Simulation summary

r2SCAN on HSE06 geometries run on monoclinic HfO₂, Mg-Cu pair (Mg(Hf)–Cuᵢ), charge 0, spin 1/2, about C1 symmetry, nucleus: Cu with 4 O at 1.90 to 1.95 Å, 1 Mg at 2.46 Å and 1 Hf at 2.65 Å, part of the defect and with the most spin (remark: transition-metal guests' couplings missed their lab check; much of the isotropic part may be the PAW potential's error; the orbital term is left out, and may be large) finished: A_iso(⁶³Cu) = -330 MHz